According to DFT (PBE), InBP₂ in R3m (+2% isotropic strain within the (0001) plane) has a lattice parameter a of 3.757 angstrom, a c of 18.75 angstrom, a ρ of 4.077 g/cm³, a ⟨dNN⟩ of 2.149 angstrom, a minimum first-shell distance around In of 2.462 angstrom and a distance from In to its farthest first-shell neighbor of 2.543 angstrom.